Computed values

We ran DFT-r2SCAN on AlMo₂Sc [No. 99] and found that its partial DOS of Sc 3d states at E_F per eV and Sc atom is 0.27, its partial DOS of Mo 4d states at E_F per eV and Mo atom is 0.39 and its partial DOS of Al 3p states at E_F per eV and Al atom is 0.13.
When Zr3CS3 [P21/m] is calculated with DFT-r2SCAN, the ε_2 at 3 eV excluding the intraband (Drude) term is 8.6 and the ε_2 at 5 eV excluding the intraband (Drude) term is 7.6.
We ran DFT-r2SCAN on In₂Au₁₅Sr₂ [No. 166] and found that its nearest-neighbour spacing d(Au–Au) is 2.77 Å, its nearest-neighbour spacing d(In–In) is 2.87 Å and its minimum strontium–gold bond distance d_min is 3.34 Å.
When FeH₂C₈O₈F₁₂ [No. 2] is calculated with r²SCAN+U+rVV10, the local magnetic moment on Fe is 3.49 μ_B.
We ran r²SCAN+rVV10 on the 121Sb Mössbauer spectrum of Cs4Rb2BiSb [P-6m2] and found that its antimony isomer shift referenced to InSb is 0.72 mm/s, its quadrupole coupling eQV_zz at the Sb site is -0.20 mm/s, its EFG tensor eigenvalue V_zz for Sb is 0.46 ×10²¹ V/m² and its electric field gradient asymmetry η at the antimony nucleus is 0.00.
When Cu₂LuDyO₂Se₂ [No. 99] is calculated with DFT-r2SCAN, the energy separation between the two highest valence bands is 0.00 eV.
We ran r²SCAN+rVV10 on Ba3PtP [P21/c] and found that its DOS at E_F is 0.41 per eV per atom.
When U3Co2Si7 [Cmmm] is calculated with DFT-r2SCAN, the per-atom electron population of the occupied Si(3p) states is 2.5 and the silicon 3p band centre (filled states only, Fermi level at zero) is -3.67 eV.